At the r²SCAN level, Ni6Sn2Si [P-62m] shows an Im ε_inter at ħω = 0.5 eV of 32, an Im ε_inter at ħω = 0.75 eV of 27, an Im ε_inter at ħω = 1 eV of 26, an Im ε_inter at ħω = 1.25 eV of 33, an Im ε_inter at ħω = 1.5 eV of 37 and an Im ε_inter at ħω = 2 eV of 22.
According to r²SCAN, Sn1 Zr7 [Fm-3m] has an Im ε_inter at ħω = 0.5 eV of 114, an Im ε_inter at ħω = 0.75 eV of 62, an Im ε_inter at ħω = 1 eV of 33, an Im ε_inter at ħω = 1.25 eV of 25, an Im ε_inter at ħω = 1.5 eV of 24 and an Im ε_inter at ħω = 2 eV of 16.
At the r²SCAN level, Ni2 Rh1 Te4 [P-1] shows an Im ε_inter at ħω = 0.5 eV of 59, an Im ε_inter at ħω = 0.75 eV of 35, an Im ε_inter at ħω = 1 eV of 28, an Im ε_inter at ħω = 1.25 eV of 24, an Im ε_inter at ħω = 1.5 eV of 23 and an Im ε_inter at ħω = 2 eV of 19.
At the r²SCAN level, Mg3 Sr2 Zn6 [Cmmm] shows an Im ε_inter at ħω = 0.5 eV of 103, an Im ε_inter at ħω = 0.75 eV of 55, an Im ε_inter at ħω = 1 eV of 36, an Im ε_inter at ħω = 1.25 eV of 21, an Im ε_inter at ħω = 1.5 eV of 18 and an Im ε_inter at ħω = 2 eV of 9.5.
According to r²SCAN, Cr5 Fe1 [Cmmm] has an Im ε_inter at ħω = 0.5 eV of 7.6, an Im ε_inter at ħω = 0.75 eV of 12, an Im ε_inter at ħω = 1 eV of 18, an Im ε_inter at ħω = 1.25 eV of 26, an Im ε_inter at ħω = 1.5 eV of 27 and an Im ε_inter at ħω = 2 eV of 34.
According to r²SCAN, TiNi2Au [Pmmn] has an Im ε_inter at ħω = 3 eV of 24 and an Im ε_inter at ħω = 5 eV of 5.2.
At the r²SCAN level, ZrPd8Cu2 [C2/m] shows an Im ε_inter at ħω = 3 eV of 15 and an Im ε_inter at ħω = 5 eV of 6.6.
According to r²SCAN, La3Cu2Ag2 [C2/m] has an Im ε_inter at ħω = 3 eV of 8.4 and an Im ε_inter at ħω = 5 eV of 4.7.
According to r²SCAN, δ-MoN [P63mc] has an Im ε_inter at ħω = 3 eV of 17 and an Im ε_inter at ħω = 5 eV of 10.
At the r²SCAN level, Al3 La1 Pd1 [Pnma] shows an Im ε_inter at ħω = 0.5 eV of 59, an Im ε_inter at ħω = 0.75 eV of 41, an Im ε_inter at ħω = 1 eV of 30, an Im ε_inter at ħω = 1.25 eV of 22, an Im ε_inter at ħω = 1.5 eV of 24 and an Im ε_inter at ħω = 2 eV of 20.
At the r2SCAN+rVV10 level, Ca6 La1 Te8 [Fm-3m] shows an Im ε_inter at ħω = 3 eV of 5.0 and an Im ε_inter at ħω = 5 eV of 8.3.
At the r²SCAN level, Ca2 Cu5 Ga4 [Fmmm] shows an Im ε_inter at ħω = 0.5 eV of 88, an Im ε_inter at ħω = 0.75 eV of 67, an Im ε_inter at ħω = 1 eV of 43, an Im ε_inter at ħω = 1.25 eV of 34, an Im ε_inter at ħω = 1.5 eV of 23 and an Im ε_inter at ħω = 2 eV of 16.